Simulation summary

- NaZnP (P4/nmm): r2SCAN density 3.54 g/cm³, energy above competing phases 22 meV/atom
- lithium calcium orthophosphate (P31c): r2SCAN density 2.91 g/cm³, energy above competing phases 4 meV/atom, cohesive energy 5.55 eV/atom
- AgTaS<sub>2</sub> (P6<sub>3</sub>mc): r2SCAN+rVV10 magnetic moment 0.00 μB/atom
- YNiPdSn (F-43m): r2SCAN density 8.56 g/cm³, energy above competing phases 109 meV/atom, cohesive energy 4.67 eV/atom, states at Fermi level 0.56 per eV per atom
- BaHgF<sub>4</sub> (I4/mcm): r2SCAN magnetic moment 0.00 μB/atom
- Li<sub>5</sub>NBr<sub>2</sub> (P4/mmm): r2SCAN+rVV10 magnetic moment 0.00 μB/atom
- calcite-type aluminium orthoborate: HSE06 formation energy -2.83 eV/atom
- GdBiO3 (R-3): r2SCAN formation energy -2.45 eV/atom
- double perovskite Ca<sub>2</sub>NiWO<sub>6</sub>: r2SCAN+U density 6.05 g/cm³, energy above competing phases -3 meV/atom
- arsenic anhydride (C2/c): AFQMC on cohesion (with the RPA's size correction) cohesive energy by AFQMC 4.07 eV per atom, share of the cohesive energy that comes from correlation 60 % [measured: As2O5 (P212121): cohesive energy = 4.0329 eV per atom (0 K)]
- Mn<sub>2</sub>Co<sub>2</sub>Ge (R-3m): r2SCAN magnetic moment 0.00 μB/atom
- Pt<sub>2</sub>RhSi (C2/m): r2SCAN calculated band gap 0.00 eV
- double perovskite Ca<sub>2</sub>FeWO<sub>6</sub> (P2<sub>1</sub>/c): r2SCAN+U largest atomic moment 3.92 μB, magnetisation 0.00 T, lead of parallel spins over the best other order -123.8 meV per magnetic atom
- Gd<sub>3</sub>Co<sub>11</sub>B<sub>4</sub> (P6/mmm): r2SCAN (remark: the magnetic order is undecided) magnetic moment 0.60 μB/atom [measured: saturation moment per atom = 0.605 μB]
- Ta5Si3C (P63/mcm): r2SCAN formation energy -0.64 eV/atom
- Y<sub>2</sub>PtGe<sub>6</sub> (Cm): r2SCAN calculated band gap 0.00 eV
- TiV<sub>4</sub>C<sub>4</sub> (I4/m): r2SCAN magnetic moment 0.00 μB/atom
- Pr2O2(CO3) (Ama2): PBE density 5.44 g/cm³, energy above competing phases -161 meV/atom
- CsLaTc<sub>2</sub>O<sub>6</sub> (Fm-3m): r2SCAN+rVV10 lead of parallel spins over the best other order -407 meV per magnetic atom
- CrRuOs (Ama2): r2SCAN formation energy 0.12 eV/atom
- distrontium nitride (P-3m1): r2SCAN+rVV10 density 3.57 g/cm³, energy above competing phases -91 meV/atom, cohesive energy 3.62 eV/atom, states at Fermi level 0.28 per eV per atom [measured: Sr2N (R-3m): density = 3.547 g/cm³ (X-ray)]
- Rh<sub>2</sub>MoO<sub>6</sub> (P-31m): r2SCAN calculated band gap 0.00 eV
- Rh<sub>2</sub>PdSn (Fm-3m): PBEsol density 11.75 g/cm³, states at Fermi level 1.68 per eV per atom
- BiAsO<sub>3</sub> (P-1): r2SCAN formation energy -1.31 eV/atom